| crystal | symmetry | experimental value | method | computed band gap [eV] |
|---|---|---|---|---|
| layered perovskite MgRb2F4 | - | - | HSE06 hybrid DFT | 8.6 |
| Mg3SbBr3 | Pm-3m | - | HSE06 hybrid DFT | 1.7 |
| TlLi3O3 | P-31m | - | HSE06 hybrid DFT | 2.9 |
| La2SI2 | R-3m | - | HSE06 hybrid DFT | 0.0 |
| CdHgTe2 | Cmmm | - | HSE06 hybrid DFT | 0.8 |
| ZnCs2SiTe4 | C222 | - | HSE06 hybrid DFT | 1.2 |
| TaCaO2N | P1 | TaCaO2N (perovskite, Pnma): band gap = 2.4 eV | HSE06 hybrid DFT | 4.7 |
| V2OCl6 | C2/m | - | r²SCAN+U+rVV10 | 1.1 |
| Sn2Ca6Ge | P-62m | - | HSE06 hybrid DFT | 0.2 |
| Al3NiTa2 | P6_3/mmc | - | DFT (PBE) | 0.0 |
| NaTl2BiF6 | C2/m | - | HSE06 hybrid DFT | 5.2 |
| Cu2MgCaP2 | P-3m1 | - | HSE06 hybrid DFT | 0.2 |
| BiBa3BO3 | P6_3/mmc | - | DFT (PBE) | 1.6 |
| VIBr | Pca2_1 | - | r2SCAN meta-GGA | 1.7 |
| BiLu2LaO6 | Pmc2_1 | - | HSE06 hybrid DFT | 4.4 |
| Fe11NaO16 | Cm | - | r²SCAN+U | 0.7 |